{"compound": "cubic zinc(II) sulfide", "system": "Li_i defect, in the lowest-lying minimum on its diffusion path", "method": "DFT-HSE06", "remark": "not checked against measurements", "isotropic principal value of the elastic dipole (positive if it expands the crystal) (charge +1, Fermi level at the valence band top) [eV]": 5.0}
{"compound": "ZB gallium(III) arsenide", "system": "Tc incorporated on the Ga sublattice, lowest-energy configuration for each charge state", "method": "DFT-r2SCAN", "isotropic principal value of the elastic dipole (positive if it expands the crystal) (charge +1, Fermi level at the valence band top) [eV]": 0.4}
{"compound": "zinc(II) selenide", "system": "Pb_Zn defect, charge-state-specific ground-state geometry", "method": "DFT-r2SCAN", "remark": "not checked against measurements", "isotropic principal value of the elastic dipole (positive if it expands the crystal) (charge +2, Fermi level at the valence band top) [eV]": 10.5}
{"compound": "zinc-blende AlAs", "space_group": "F-43m", "system": "interstitial In, in the lowest form on its migration path", "method": "DFT-PBEsol", "remark": "a rival form or path lies close; not checked against measurements", "isotropic principal value of the elastic dipole (positive if it expands the crystal) (charge +1, Fermi level at the valence band top) [eV]": 10.7}
{"compound": "ZnTe", "space_group": "F-43m", "system": "vacancy of Te, in its lowest form at each charge", "method": "DFT-HSE06", "remark": "not checked against measurements", "isotropic principal value of the elastic dipole (positive if it expands the crystal) (charge +2, Fermi level at the valence band top) [eV]": 9.4}
{"compound": "cubic calcium fluoride", "system": "Ti_i defect, in the lowest-lying minimum on its diffusion path", "method": "DFT-r2SCAN", "remark": "the supercell may bias an open shell's anisotropy; not checked against measurements", "isotropic principal value of the elastic dipole (positive if it expands the crystal) (charge +2, Fermi level at the valence band top) [eV]": 9.2}
{"compound": "B1 zirconium mononitride", "system": "Cd_Zr defect", "method": "DFT-PBEsol", "remark": "not checked against measurements", "isotropic principal value of the elastic dipole (positive if it expands the crystal) [eV]": 4.2}
{"compound": "gallium(III) phosphide", "system": "Zr_Ga defect, charge-state-specific ground-state geometry", "method": "DFT-r2SCAN", "remark": "not checked against measurements", "isotropic principal value of the elastic dipole (positive if it expands the crystal) (charge +1, Fermi level at the valence band top) [eV]": 7.8}
{"compound": "magnesia", "system": "Mn_i defect, in the lowest-lying minimum on its diffusion path", "method": "DFT-PBEsol", "remark": "a rival form or path lies close; the supercell may bias an open shell's anisotropy; not checked against measurements", "isotropic principal value of the elastic dipole (positive if it expands the crystal) (charge +2, Fermi level at the valence band top) [eV]": 27.4}
{"compound": "zinc-blende GaSb", "space_group": "F-43m", "system": "Zn on Ga's site, in its lowest form at each charge", "method": "DFT-HSE06", "remark": "not checked against measurements", "isotropic principal value of the elastic dipole (positive if it expands the crystal) (charge -1, Fermi level at the valence band top) [eV]": -0.7}
{"compound": "indium(III) phosphide", "system": "Be_In defect, charge-state-specific ground-state geometry", "method": "DFT-HSE06", "isotropic principal value of the elastic dipole (positive if it expands the crystal) (charge -1, Fermi level at the valence band top) [eV]": -11.0}